Calculated properties

When Cd in an interstitial position (Cd_{i}) in diamond cubic Si (charge +1, spin 1/2, about Td symmetry, nucleus: Si with 4 Si at 2.35 Å, 9.73 Å from the atom with the most spin, mean of 12 alike) is calculated with PBEsol on HSE06 geometries (remark: this charge is never the stable one; probably depends on the cell's size; the isotropic part lacks core polarization), the Fermi-contact hyperfine coupling a for silicon-29 is -3.56 MHz and the axial component b of the ²⁹Si hyperfine tensor (A∥ = a + 2b) is -0.28 MHz.